Calculated properties

Compound; Space group; Functional; Result
MoCrMn4; F-43m, No. 216; r2SCAN; "n(Mo 4d) per atom summed over filled states 5.5; centroid of the occupied Mo 4d PDOS (EF = 0) -1.97 eV; n(Cr 3d) per atom summed over filled states 5.0; centroid of the occupied Cr 3d PDOS (EF = 0) -1.99 eV; n(Mn 3d) per atom summed over filled states 5.7; centroid of the occupied Mn 3d PDOS (EF = 0) -2.99 eV"
Cs2CeI4Br2; C2/m; r²SCAN+rVV10; "n(Cs 5p) per atom summed over filled states 6.0; cesium 5p band centre (filled states only, valence band top at zero) -7.27 eV; n(Ce 5d) per atom summed over filled states 2.1; n(Ce 4f) per atom summed over filled states 1.0; cerium 4f band centre (filled states only, valence band top at zero) -0.81 eV; n(I 5p) per atom summed over filled states 5.3"
Hf2Mo4Ga3C3; C2/c, No. 15; r2SCAN; "n(Ga 4p) per atom summed over filled states 2.2; centroid of the occupied Ga 4p PDOS (EF = 0) -3.48 eV; n(C 2p) per atom summed over filled states 3.1; centroid of the occupied C 2p PDOS (EF = 0) -5.10 eV"
Cs3LiCe2Se6; C2/m, No. 12; r²SCAN+rVV10; "n(Cs 5p) per atom summed over filled states 6.0; cesium 5p band centre (filled states only, valence band top at zero) -7.95 eV; n(Ce 5d) per atom summed over filled states 2.1; n(Ce 4f) per atom summed over filled states 1.0; cerium 4f band centre (filled states only, valence band top at zero) -0.38 eV; n(Se 4p) per atom summed over filled states 4.8"
CuCrTaO6; P42nm; r²SCAN+U; "n(Cu 3d) per atom summed over filled states 8.9; copper 3d band centre (filled states only, valence band top at zero) -5.03 eV; n(Cr 3d) per atom summed over filled states 3.9; chromium 3d band centre (filled states only, valence band top at zero) -3.34 eV; n(Ta 5d) per atom summed over filled states 2.3; tantalum 5d band centre (filled states only, valence band top at zero) -4.43 eV"
LiB2N2H11; P21/c; r²SCAN+rVV10; "n(B 2p) per atom summed over filled states 2.5; boron 2p band centre (filled states only, valence band top at zero) -2.66 eV; n(N 2p) per atom summed over filled states 4.3; nitrogen 2p band centre (filled states only, valence band top at zero) -5.44 eV; n(H 1s) per atom summed over filled states 0.8; hydrogen 1s band centre (filled states only, valence band top at zero) -4.25 eV"
Fe2NiCuN; P4/mmm, No. 123; r2SCAN; "n(N 2p) per atom summed over filled states 4.4; centroid of the occupied N 2p PDOS (EF = 0) -6.85 eV"
La3Rh7Zn2; R-3m, No. 166; r2SCAN; "n(La 5d) per atom summed over filled states 2.2; centroid of the occupied La 5d PDOS (EF = 0) -2.70 eV; n(La 4f) per atom summed over filled states 0.2; centroid of the occupied La 4f PDOS (EF = 0) -1.87 eV; n(Rh 4d) per atom summed over filled states 8.4; centroid of the occupied Rh 4d PDOS (EF = 0) -2.41 eV"
HfZr5In6; Immm, No. 71; r2SCAN; "n(In 5p) per atom summed over filled states 2.3; centroid of the occupied In 5p PDOS (EF = 0) -2.85 eV"
LaAgW2O8; C2/m, No. 12; r2SCAN; "n(Ag 4d) per atom summed over filled states 9.9; silver 4d band centre (filled states only, valence band top at zero) -1.13 eV; n(La 5d) per atom summed over filled states 1.0; lanthanum 5d band centre (filled states only, valence band top at zero) -3.56 eV; n(La 4f) per atom summed over filled states 0.2; lanthanum 4f band centre (filled states only, valence band top at zero) -2.52 eV"
Rb4GeSiS6; Cm, No. 8; r²SCAN+rVV10; "n(S 3p) per atom summed over filled states 4.9; sulfur 3p band centre (filled states only, valence band top at zero) -1.54 eV"
CaPd3Sn; Cmcm, No. 63; r2SCAN; "n(Pd 4d) per atom summed over filled states 9.4; centroid of the occupied Pd 4d PDOS (EF = 0) -2.95 eV; n(Sn 5s) per atom summed over filled states 1.5; centroid of the occupied Sn 5s PDOS (EF = 0) -7.80 eV; n(Sn 5p) per atom summed over filled states 2.8; centroid of the occupied Sn 5p PDOS (EF = 0) -3.43 eV"